Relaxed structures from a DFT study of randomly placed Ag atoms on Rh sites in Rh (Fm-3m); 5.8 per 100 lattice sites

They can include metastable forms, forms that only their symmetry keeps from distorting, and reference structures, such as a clean host or a free molecule. Many lattices were held, and may come from another functional. Learned potentials proposed many of the starting structures, and made any amorphous part.

A periodic cell (12 Ag and 196 Rh atoms), relaxed in PBEsol with the lattice free:
208
Lattice="3.7958 -9.4673 9.4682 3.7939 -7.589 -11.3762 13.2643 5.677 0.005" pbc="T T T"
Rh 5.679 -7.597 -9.499
Rh 7.57 -5.715 -9.512
Rh 11.392 -5.705 -9.483
Rh 9.54 -3.862 -9.543
Rh 17.053 -3.805 -9.474
Rh 13.278 -3.835 -9.447
Rh 15.196 -1.907 -9.445
Rh 5.693 -9.483 -7.58
Rh 9.453 -9.482 -7.619
Rh 3.79 -7.594 -7.579
Rh 7.557 -7.568 -7.617
Rh 11.4 -7.609 -7.618
Rh 5.657 -5.726 -7.595
Rh 9.509 -5.685 -7.62
Rh 13.275 -5.707 -7.578
Rh 17.055 -5.708 -7.586
Ag 7.566 -3.802 -7.577
Rh 11.4 -3.838 -7.589
Rh 15.171 -3.806 -7.59
Rh 13.254 -1.91 -7.591
Rh 15.169 -0.01 -7.562
Rh 5.69 -11.414 -5.732
Rh 9.466 -11.371 -5.667
Rh 7.584 -9.505 -5.721
Rh 11.367 -9.448 -5.659
Rh 5.69 -7.577 -5.726
Ag 9.469 -7.565 -5.687
Rh 13.27 -7.601 -5.7
Rh 17.071 -7.585 -5.703
Rh 3.816 -5.693 -5.712
Rh 7.539 -5.698 -5.658
Rh 11.412 -5.676 -5.681
Rh 15.163 -5.695 -5.683
Rh 5.65 -3.793 -5.658
Rh 13.276 -3.807 -5.692
Rh 17.037 -3.813 -5.72
Rh 11.415 -1.911 -5.659
Rh 15.154 -1.944 -5.71
Rh 13.25 -0.011 -5.705
Rh 9.509 -3.848 -5.629
Rh 7.545 -1.864 -5.617
Rh 9.482 -13.289 -3.801
Rh 7.603 -11.409 -3.806
Rh 11.343 -11.379 -3.762
Rh 15.178 -11.379 -3.804
Ag 5.691 -9.495 -3.797
Rh 9.457 -9.5 -3.771
Rh 13.28 -9.452 -3.772
Rh 17.074 -9.454 -3.835
Rh 3.794 -7.585 -3.798
Rh 7.574 -7.561 -3.756
Rh 11.4 -7.579 -3.774
Rh 15.165 -7.59 -3.786
Rh 18.964 -7.582 -3.801
Rh 5.668 -5.701 -3.789
Rh 9.484 -5.661 -3.753
Rh 13.279 -5.693 -3.793
Rh 17.036 -5.728 -3.798
Rh 3.805 -3.762 -3.788
Rh 7.575 -3.824 -3.824
Rh 11.377 -3.803 -3.788
Rh 15.182 -3.795 -3.798
Rh 5.649 -1.887 -3.806
Rh 9.509 -1.901 -3.833
Rh 13.251 -1.937 -3.781
Rh 7.571 0.023 -3.806
Rh 11.383 -0.001 -3.791
Ag 15.152 -0.001 -3.779
Rh 13.239 1.921 -3.787
Rh 9.468 -15.172 -1.91
Rh 7.582 -13.273 -1.911
Rh 11.375 -13.309 -1.927
Rh 15.162 -13.305 -1.921
Rh 5.698 -11.403 -1.877
Rh 9.437 -11.384 -1.931
Rh 13.318 -11.384 -1.939
Ag 17.091 -11.386 -1.905
Rh 7.612 -9.468 -1.869
Rh 15.157 -9.48 -1.927
Rh 18.986 -9.457 -1.909
Rh 11.369 -9.449 -1.937
Rh 5.689 -7.558 -1.869
Rh 9.476 -7.575 -1.906
Rh 13.246 -7.571 -1.921
Rh 17.095 -7.6 -1.929
Rh 3.841 -5.692 -1.895
Rh 7.582 -5.665 -1.886
Rh 11.381 -5.703 -1.895
Rh 15.171 -5.662 -1.929
Rh 5.662 -3.813 -1.894
Rh 9.509 -3.819 -1.888
Rh 13.255 -3.804 -1.897
Rh 17.04 -3.805 -1.868
Rh 1.903 -3.721 -1.896
Rh 15.16 -1.966 -1.897
Rh 3.806 -1.88 -1.892
Ag 7.588 -1.904 -1.897
Rh 11.362 -1.9 -1.899
Rh 5.658 0.03 -1.896
Rh 9.511 0.019 -1.892
Rh 13.208 -0.009 -1.892
Rh 11.377 1.897 -1.893
Rh 13.256 3.783 -1.895
Rh 7.58 -15.164 -0.012
Rh 9.421 -13.3 -0.041
Rh 7.6 -11.369 -0.007
Ag 11.368 -11.372 -0.028
Rh 15.163 -11.358 -0.012
Rh 5.697 -9.487 -0.011
Rh 17.098 -9.481 0.022
Rh 9.454 -9.443 -0.001
Rh 13.284 -9.442 -0.028
Rh 3.823 -7.612 -0.006
Rh 7.577 -7.581 -0.01
Rh 11.387 -7.6 -0.002
Ag 15.185 -7.558 -0.006
Rh 18.95 -7.586 0.003
Rh 5.68 -5.682 0.01
Rh 9.492 -5.684 -0.002
Rh 13.244 -5.667 -0.002
Rh 17.093 -5.662 -0.001
Rh 3.805 -3.758 -0.007
Rh 7.588 -3.817 0.044
Rh 11.378 -3.795 0
Rh 15.158 -3.8 0.01
Rh 1.886 -1.9 0
Rh 5.661 -1.89 0.023
Rh 9.519 -1.907 0.022
Rh 13.241 -1.931 -0.004
Rh 3.787 0.001 -0.005
Rh 7.585 0.017 0.019
Rh 11.382 -0.005 0.009
Ag 15.16 -0.01 -0.009
Rh 5.684 1.875 -0.009
Rh 9.487 1.902 0.002
Rh 13.243 1.911 0.005
Rh 11.401 3.759 0.003
Rh 7.596 -13.263 1.884
Rh 5.696 -11.362 1.893
Ag 13.268 -11.373 1.915
Rh 9.421 -11.336 1.925
Rh 7.577 -9.464 1.895
Rh 15.194 -9.474 1.912
Rh 11.333 -9.425 1.917
Rh 5.693 -7.589 1.894
Rh 9.474 -7.576 1.883
Rh 13.25 -7.595 1.918
Rh 17.094 -7.573 1.925
Rh 3.812 -5.691 1.915
Rh 7.582 -5.722 1.857
Rh 11.382 -5.695 1.894
Rh 15.169 -5.654 1.924
Rh 1.895 -3.761 1.922
Rh 5.65 -3.793 1.857
Rh 9.517 -3.794 1.877
Rh 13.277 -3.799 1.891
Rh 17.067 -3.793 1.896
Rh 3.778 -1.892 1.894
Rh 7.582 -1.867 1.852
Rh 11.384 -1.9 1.901
Rh 15.161 -1.927 1.926
Rh 5.681 0.004 1.898
Rh 9.491 0.006 1.874
Rh 13.243 -0.007 1.921
Rh 11.375 1.894 1.902
Rh 5.699 -13.23 3.761
Rh 7.579 -11.36 3.783
Rh 5.68 -9.47 3.793
Rh 9.464 -9.457 3.795
Rh 13.279 -9.434 3.827
Rh 3.793 -7.581 3.783
Rh 7.576 -7.564 3.779
Rh 11.379 -7.577 3.789
Rh 15.169 -7.577 3.772
Rh 5.66 -5.714 3.787
Rh 9.508 -5.743 3.756
Rh 13.275 -5.684 3.784
Rh 17.062 -5.685 3.782
Rh 3.807 -3.798 3.787
Ag 7.58 -3.793 3.773
Rh 11.401 -3.793 3.757
Rh 15.171 -3.788 3.799
Rh 13.261 -1.903 3.789
Rh 9.507 -1.835 3.753
Rh 11.374 0.006 3.79
Rh 15.164 -0.012 3.771
Rh 5.694 -11.364 5.673
Rh 7.577 -9.459 5.684
Rh 5.679 -7.587 5.677
Rh 9.479 -7.56 5.679
Rh 13.282 -7.575 5.683
Rh 3.789 -5.689 5.677
Rh 7.546 -5.745 5.705
Rh 11.403 -5.711 5.681
Rh 15.168 -5.675 5.671
Ag 9.47 -3.796 5.676
Rh 13.258 -3.793 5.694
Rh 17.068 -3.79 5.685
Rh 11.399 -1.866 5.68
Rh 15.163 -1.901 5.675
Rh 13.272 -5.718 7.544
Rh 15.193 -3.788 7.545
Rh 5.681 -9.476 7.574
Rh 3.791 -7.577 7.571
Rh 7.567 -7.582 7.574
Rh 11.384 -7.602 7.573
Rh 9.481 -5.717 7.599
Rh 17.051 -3.792 9.472

A periodic cell (12 Ag and 196 Rh atoms), relaxed in PBEsol with the lattice free:
208
Lattice="3.7936 -7.5801 -11.3731 -11.3688 3.7939 -7.5805 7.5766 11.3682 -3.7932" pbc="T T T"
Rh 0.007 7.561 -22.714
Rh -1.842 3.786 -20.86
Rh 0.01 5.681 -20.845
Rh -1.848 1.839 -18.981
Rh 0.036 3.797 -18.981
Rh -1.852 5.75 -18.983
Rh 1.903 5.692 -18.966
Rh 0.017 7.567 -18.989
Rh -5.645 -1.922 -18.889
Rh -3.746 0.017 -18.929
Ag -3.784 3.8 -18.948
Rh -5.666 -3.792 -17.053
Rh -7.566 -1.887 -17.054
Rh -5.683 0.004 -17.07
Rh 0.038 1.869 -17.058
Rh 3.757 1.903 -17.098
Ag -1.88 3.796 -17.051
Rh 1.881 3.788 -17.061
Rh 5.646 3.853 -17.092
Rh 0.033 5.732 -17.06
Rh 3.783 5.681 -17.056
Rh -1.919 7.546 -17.053
Rh 1.938 7.552 -17.06
Ag 0 9.462 -17.065
Rh -3.769 -1.888 -17.049
Rh -1.876 0.018 -17.048
Rh -3.808 1.84 -17.021
Rh -3.821 5.748 -17.022
Rh -3.765 -3.789 -15.163
Ag -0.007 -3.788 -15.162
Rh -5.65 -1.902 -15.188
Rh -1.921 -1.867 -15.159
Rh 1.9 -1.864 -15.175
Rh -7.575 0.022 -15.183
Rh -3.784 -0.005 -15.155
Rh -0.009 -0.007 -15.171
Rh 3.753 -0.02 -15.154
Rh -5.676 1.883 -15.151
Rh 1.896 1.9 -15.166
Ag 5.674 1.905 -15.171
Rh 3.754 3.826 -15.164
Rh 1.891 5.692 -15.159
Rh 5.686 5.679 -15.156
Rh -3.791 7.584 -15.155
Rh 3.791 7.576 -15.155
Rh -1.889 1.872 -15.123
Rh -3.812 3.795 -15.134
Rh 0.034 3.793 -15.129
Rh 7.616 3.838 -15.139
Rh -1.887 5.718 -15.123
Rh 0.009 7.553 -15.127
Rh -1.92 9.476 -15.136
Rh 1.93 9.471 -15.136
Rh -3.806 -1.89 -13.265
Rh 3.749 -1.898 -13.286
Rh -5.647 0.019 -13.264
Rh -1.888 -0.005 -13.256
Rh 1.859 0.006 -13.292
Rh 5.676 -0.028 -13.293
Rh -3.778 1.899 -13.263
Rh 0.005 1.895 -13.266
Rh 3.758 1.923 -13.261
Rh 7.609 1.927 -13.28
Rh -5.695 3.794 -13.268
Rh -1.904 3.793 -13.282
Rh 1.891 3.796 -13.262
Rh 9.487 3.805 -13.27
Rh -3.783 5.686 -13.261
Rh 0.004 5.688 -13.259
Rh 3.785 5.688 -13.263
Rh 7.565 5.692 -13.265
Rh -5.643 7.567 -13.269
Rh -1.894 7.589 -13.261
Rh 1.899 7.581 -13.266
Rh 5.672 7.582 -13.266
Rh -3.802 9.464 -13.271
Rh 0.006 9.488 -13.282
Rh 3.796 9.471 -13.263
Rh -1.926 11.343 -13.264
Rh 0.017 -5.726 -13.237
Rh -1.925 -3.791 -13.237
Rh 1.887 -3.76 -13.243
Rh -0.01 -1.865 -13.233
Rh -7.546 1.852 -13.248
Rh 5.676 3.822 -13.241
Rh -0.016 -3.787 -11.381
Rh -1.901 -1.89 -11.376
Rh 1.859 -1.912 -11.364
Rh 5.693 -1.922 -11.35
Rh -7.57 -0.004 -11.37
Rh -3.776 -0.001 -11.367
Rh 0.003 0.008 -11.363
Ag 3.788 0.004 -11.35
Rh -9.497 1.876 -11.37
Rh -5.644 1.896 -11.398
Rh -1.895 1.903 -11.373
Rh 1.862 1.928 -11.367
Rh 5.68 1.957 -11.387
Rh -7.54 3.812 -11.383
Rh -3.78 3.795 -11.375
Rh -0.009 3.798 -11.379
Rh 3.776 3.794 -11.371
Rh 7.58 3.776 -11.375
Rh -5.665 5.688 -11.369
Rh -1.882 5.679 -11.375
Rh 1.898 5.68 -11.369
Rh 5.684 5.687 -11.375
Rh 9.433 5.677 -11.395
Rh -3.78 7.583 -11.369
Rh -0.003 7.583 -11.378
Rh 3.782 7.576 -11.372
Rh 7.573 7.578 -11.381
Rh -5.634 9.478 -11.35
Rh -1.887 9.472 -11.384
Rh 1.893 9.469 -11.377
Rh -3.774 11.377 -11.369
Rh 1.878 -5.67 -11.33
Rh 3.754 -3.75 -11.305
Rh -0.003 11.339 -11.347
Rh -1.916 13.268 -11.348
Rh 1.879 -3.791 -9.461
Rh -0.013 -1.9 -9.48
Rh -5.647 -0.029 -9.475
Rh -1.899 0.004 -9.481
Ag -7.56 1.893 -9.466
Rh -3.799 1.903 -9.482
Rh -0.005 1.894 -9.49
Rh 3.79 1.93 -9.454
Rh -9.471 3.798 -9.484
Rh -5.641 3.818 -9.473
Rh -1.897 3.788 -9.479
Rh 1.878 3.799 -9.475
Rh 5.682 3.801 -9.478
Rh -7.552 5.645 -9.476
Rh -3.778 5.687 -9.486
Rh -0.009 5.688 -9.492
Rh 3.792 5.686 -9.471
Rh 7.598 5.685 -9.48
Rh -5.681 7.569 -9.482
Rh -1.899 7.57 -9.487
Rh 1.881 7.579 -9.493
Rh 5.677 7.567 -9.492
Rh -7.542 9.471 -9.505
Rh -3.767 9.465 -9.471
Rh -0.007 9.471 -9.486
Rh 3.782 9.476 -9.473
Rh -1.887 11.367 -9.485
Rh 1.888 11.363 -9.488
Rh 0.001 13.262 -9.496
Rh 3.788 -1.916 -9.442
Rh 1.858 0.002 -9.433
Rh 5.707 0.005 -9.414
Rh 3.783 7.58 -7.651
Rh -1.903 -1.901 -7.587
Rh 1.881 -1.929 -7.607
Rh -3.786 -0.015 -7.58
Rh -0.041 0.002 -7.614
Rh 3.82 -0.005 -7.625
Rh -5.646 1.889 -7.555
Rh -1.9 1.894 -7.594
Rh 1.885 1.927 -7.612
Rh 5.679 1.897 -7.575
Rh -7.569 3.821 -7.559
Rh -3.79 3.789 -7.571
Rh -0.008 3.787 -7.597
Rh 3.786 3.77 -7.607
Rh -5.686 5.698 -7.574
Rh -1.902 5.69 -7.595
Rh 1.857 5.685 -7.621
Rh 5.711 5.693 -7.616
Rh -3.78 7.574 -7.591
Rh -0.019 7.577 -7.607
Rh 7.578 7.579 -7.589
Rh -1.896 9.481 -7.596
Rh 1.851 9.468 -7.608
Rh 5.702 9.462 -7.617
Rh -0.013 11.374 -7.589
Rh 3.78 11.399 -7.618
Rh 1.858 13.242 -7.595
Rh 1.874 -3.759 -5.689
Rh -0.033 -1.93 -5.7
Rh -1.873 -0.007 -5.702
Ag 1.905 -0.012 -5.719
Rh -3.791 1.865 -5.719
Rh -0.033 1.918 -5.68
Rh 3.825 1.939 -5.688
Rh -5.709 3.791 -5.712
Rh -1.88 3.802 -5.733
Rh 1.864 3.753 -5.679
Rh -3.789 5.712 -5.721
Rh -0.006 5.692 -5.707
Ag 3.791 5.692 -5.699
Rh -1.89 7.581 -5.69
Rh 1.821 7.552 -5.727
Rh 5.747 7.582 -5.683
Ag 3.775 9.455 -5.694
Rh 7.584 9.487 -5.691
Rh 5.681 11.361 -5.69
Rh -0.053 3.822 -3.854
Rh -0.024 -0.026 -3.795
Rh -1.909 1.865 -3.823
Rh 1.924 1.881 -3.83
Rh 3.827 3.768 -3.79
Rh 1.864 5.718 -3.8
Rh 5.712 9.472 -3.763
Rh 3.827 7.544 -3.724
Ag -0.006 1.911 -1.887
Ag 1.893 3.784 -1.897

A periodic cell (12 Ag and 196 Rh atoms), relaxed in PBEsol with the lattice free:
208
Lattice="-0.0014 7.5835 11.3782 -0.001 -11.3721 7.5832 15.1635 0 -0.0019" pbc="T T T"
Rh 3.802 -1.897 1.894
Rh 7.592 -1.895 1.9
Ag 11.347 -1.896 1.884
Rh 15.147 -1.888 1.891
Rh 1.896 0 1.887
Rh 5.684 -0.01 1.891
Rh 9.446 0.042 1.895
Rh 13.291 0.02 1.887
Rh 1.922 -1.892 3.749
Rh 5.683 -5.678 3.787
Rh 9.482 -5.686 3.797
Rh 13.268 -5.686 3.79
Rh -0.002 -3.82 3.755
Rh 3.796 -3.788 3.787
Rh 7.579 -3.787 3.783
Rh 11.369 -3.813 3.813
Rh 5.68 -1.892 3.779
Rh 9.449 -1.891 3.82
Rh 13.264 -1.894 3.78
Rh 0.002 0.048 3.765
Rh 3.8 -0.003 3.795
Rh 7.574 -0.006 3.806
Rh 11.362 0.023 3.826
Rh 1.923 1.86 3.796
Rh 5.687 1.889 3.803
Rh 9.471 1.864 3.827
Rh 13.233 1.867 3.791
Rh 1.86 -7.586 5.65
Rh 5.685 -7.581 5.612
Rh 3.795 -5.69 5.616
Rh 1.895 -3.814 5.648
Rh 9.516 -7.584 5.663
Rh 13.275 -7.585 5.676
Rh 7.582 -5.66 5.653
Rh 11.371 -5.687 5.679
Rh 15.16 -5.674 5.69
Rh 5.711 -3.782 5.652
Rh 9.472 -3.783 5.676
Rh 13.245 -3.815 5.678
Ag 0.003 -1.88 5.669
Rh 3.778 -1.867 5.653
Rh 7.579 -1.889 5.682
Rh 11.384 -1.901 5.67
Rh 1.928 0.032 5.707
Rh 5.686 -0.002 5.684
Rh 9.476 -0.003 5.712
Rh 13.234 0.03 5.685
Rh 0.002 1.857 5.715
Rh 3.798 1.904 5.689
Rh 7.577 1.9 5.691
Rh 11.362 1.905 5.698
Rh 1.937 3.792 5.711
Rh 5.683 3.787 5.696
Rh 13.238 3.792 5.724
Rh 9.499 -9.537 7.539
Rh 11.384 -7.582 7.54
Rh 13.243 -5.694 7.547
Rh -0.001 3.766 7.536
Rh 0.001 -11.355 7.6
Rh 1.881 -9.5 7.572
Rh 5.687 -9.539 7.575
Rh 13.268 -9.472 7.568
Rh 0.008 -7.615 7.563
Ag 3.821 -7.576 7.571
Ag 7.579 -7.593 7.578
Rh 1.867 -5.693 7.563
Rh 5.723 -5.655 7.579
Rh 9.5 -5.626 7.552
Rh 0.013 -3.793 7.574
Ag 3.796 -3.797 7.578
Rh 7.572 -3.8 7.582
Rh 11.376 -3.791 7.572
Rh 1.902 -1.893 7.584
Rh 5.717 -1.869 7.574
Rh 9.47 -1.922 7.551
Rh 13.241 -1.91 7.598
Rh 3.826 -0.005 7.565
Rh 7.55 0.007 7.559
Rh 11.398 0.009 7.572
Rh 15.144 0.025 7.589
Rh 1.912 1.927 7.563
Rh 5.689 1.9 7.585
Rh 9.459 1.925 7.558
Rh 13.271 1.899 7.582
Rh 3.806 3.794 7.589
Rh 7.578 3.795 7.583
Rh 11.359 3.8 7.58
Rh -0.001 -9.489 9.449
Rh 13.184 -7.617 9.444
Rh 11.39 -1.951 9.449
Rh 11.393 1.95 9.446
Rh 3.8 -9.514 9.506
Rh 7.544 -9.536 9.515
Rh 11.388 -9.53 9.473
Rh 1.931 -7.618 9.471
Rh 5.697 -7.582 9.548
Ag 9.484 -7.583 9.483
Rh 3.782 -5.681 9.545
Ag 15.148 -5.698 9.499
Rh 7.553 -5.625 9.516
Rh 11.409 -5.649 9.479
Rh 1.895 -3.756 9.513
Rh 5.705 -3.788 9.515
Rh 9.474 -3.792 9.482
Rh 13.25 -3.771 9.483
Rh 3.822 -1.889 9.511
Rh 7.557 -1.919 9.483
Rh 15.132 -1.933 9.466
Ag 1.89 0.012 9.5
Rh 5.686 0.005 9.487
Ag 9.47 0.002 9.481
Rh 13.296 0.002 9.453
Rh 3.828 1.919 9.484
Rh 7.55 1.93 9.48
Rh 15.137 1.947 9.483
Rh 1.934 3.751 9.486
Rh 5.682 3.805 9.479
Rh 9.472 3.785 9.471
Rh 13.243 3.781 9.479
Ag 0.017 5.678 9.468
Rh 3.782 5.681 9.484
Rh 7.573 5.679 9.476
Rh 11.381 5.684 9.492
Rh 11.367 3.75 11.347
Rh 9.436 5.689 11.342
Rh 3.78 -7.586 11.371
Rh 7.553 -7.579 11.403
Rh 11.406 -7.58 11.409
Ag 15.151 -7.587 11.392
Rh 1.947 -5.656 11.422
Rh 5.686 -5.682 11.399
Rh 9.481 -5.663 11.419
Rh 13.199 -5.653 11.419
Rh 0.001 -3.771 11.423
Rh 3.796 -3.779 11.381
Rh 7.577 -3.79 11.396
Rh 11.361 -3.77 11.384
Rh 9.448 -1.953 11.406
Rh 1.894 -1.914 11.414
Rh 5.683 -1.892 11.389
Rh 13.292 -1.916 11.384
Rh 3.828 0.008 11.413
Rh 7.557 0.004 11.409
Ag 11.37 0.005 11.383
Rh 15.12 0 11.411
Rh 1.904 1.923 11.411
Rh 5.688 1.905 11.381
Rh 13.291 1.922 11.382
Rh 9.435 1.956 11.405
Rh 0.007 3.763 11.402
Rh 3.798 3.792 11.381
Rh 7.568 3.802 11.376
Rh 1.928 5.687 11.406
Rh 5.685 5.686 11.383
Rh 13.268 5.694 11.373
Rh 9.465 -7.58 13.252
Rh -0.001 -5.654 13.316
Rh 3.804 -5.676 13.285
Rh 7.576 -5.682 13.285
Rh 11.358 -5.681 13.285
Rh 1.9 -3.784 13.285
Rh 5.688 -3.785 13.278
Rh 9.469 -3.787 13.283
Rh 13.263 -3.782 13.275
Rh -0.003 -1.887 13.279
Rh 3.792 -1.896 13.277
Rh 7.578 -1.899 13.279
Rh 11.37 -1.921 13.305
Rh 1.902 0.005 13.265
Rh 5.692 0.005 13.282
Rh 9.437 0.004 13.298
Rh 13.284 0.001 13.313
Rh 0.001 1.886 13.273
Rh 3.792 1.898 13.267
Rh 7.572 1.899 13.275
Rh 11.369 1.942 13.3
Rh 1.9 3.796 13.272
Rh 5.685 3.794 13.27
Rh 9.436 3.769 13.281
Rh 13.296 3.766 13.273
Rh 1.932 -5.682 15.139
Rh 13.237 -5.675 15.144
Rh 0 -3.753 15.149
Rh 11.371 -0.003 15.145
Rh 5.686 -5.683 15.17
Rh 9.472 -5.679 15.168
Rh 3.796 -3.792 15.167
Rh 7.575 -3.798 15.167
Rh 11.367 -3.792 15.175
Rh 1.898 -1.892 15.164
Rh 5.686 -1.903 15.164
Rh 9.472 -1.898 15.164
Rh 13.263 -1.895 15.168
Rh -0.003 0.001 15.167
Rh 3.79 -0.002 15.157
Rh 7.576 0.001 15.176
Rh 1.891 1.897 15.162
Rh 3.795 -1.919 17.029
Rh 7.576 -1.926 17.028
Rh 11.371 -1.891 17.048
Rh 1.923 -3.766 17.061
Rh 5.683 -3.798 17.059
Rh 9.472 -3.801 17.053
Rh 13.243 -3.765 17.059
Rh -0.002 -1.918 17.054
Rh 11.371 -3.768 18.923
Rh 3.79 -3.784 18.953
Rh 7.577 -3.786 18.951
